PrBi8Fe7(BO3)16 (P1); r2SCAN+U (remark: 4f levels left out); theoretical band gap 2.2 eV
LaY3N4 (P4/nmm); r2SCAN; magnetization M 0.0 μB per atom
Tl2Hf2O5 (P-1); r2SCAN; calculated density 9.44 g/cm3; ΔE vs. competing phases 89 meV atom⁻¹; crystal binding energy relative to isolated atoms 6.12 eV/atom
LiZr3Pd2N (Fd-3m); r2SCAN; bulk modulus 147 GPa
BaMgGe (P4/nmm); r2SCAN; formation energy per atom -0.6 eV/atom
Hf2Ga2N(10-10) (P63/mmc); r2SCAN; adsorption energy of the undissociated H2 molecule with the r²SCAN meta-GGA -0.21 eV
AlSbSi2As8Te6 (R3); r2SCAN+rVV10; cell volume per atom 30 Å³ per atom
MnP-type NiSi (Pnma), (111) surface, no spin; r2SCAN; surface energy σ 1.8 J m-2
B2SO6 (P21/c), (010) surface; r2SCAN; surface energy σ 0.2 J m-2
LiSbSeS (Cc); HSE06; theoretical lowest direct bandgap 0.22 eV
LuScP2 (P4/mmm); r2SCAN; shear modulus G 71 GPa; modulus of elasticity in tension 171 GPa
ScIrTe(110) (F-43m); r2SCAN; surface energy σ 1.1 J m-2
Al16O23 (P1); r2SCAN; magnetization M 0.0 μB per atom
ordered Sr0.25Ca0.75Sn1.5Ge0.5P2 (R-3m); r2SCAN; formation energy per atom -0.6 eV/atom
CaLu2O4 (Pnma), site: Lu; PBEsol, at the ground state's structure; estimated energy of the trivalent cerium 5d state below the bottom of the conduction band 0.53 eV
CsTa3W6Si18N36 (P-6m2); r2SCAN; magnetization M 0.0 μB per atom
cubic pyrochlore Tb2Ge2O7, metal: Mg; r2SCAN; reductive stability limit versus magnesium metal 1.54 V; theoretical Mg capacity of the first reduction plateau 93 mAh/g
CsGaTeS (Cc); r2SCAN; bulk modulus 13 GPa
LaAl2 (P6/mmm), (0001) surface; r2SCAN; surface energy σ 1.2 J m-2
Mn3FeAl2Ta2N8 (Pc); r2SCAN; bulk modulus 155 GPa
KHTe2O6F2 (P1); HSE06; theoretical lowest direct bandgap 4.63 eV; theoretical E_g^SOC 4.48 eV
MoReN (P63mc); r2SCAN; calculated density 14.08 g/cm3; ΔE vs. competing phases 91 meV atom⁻¹; crystal binding energy relative to isolated atoms 6.27 eV/atom; total density of states (TDOS) at E_F 0.27 per eV per atom
K2In(HF2)S2(010) (C2221); r2SCAN+rVV10; surface energy σ 0.5 J m-2
Mg2Zr3N5 (Cmmm); r2SCAN; calculated density 5.67 g/cm3; ΔE vs. competing phases 5 meV atom⁻¹; crystal binding energy relative to isolated atoms 6.13 eV/atom; total density of states (TDOS) at E_F 0.11 per eV per atom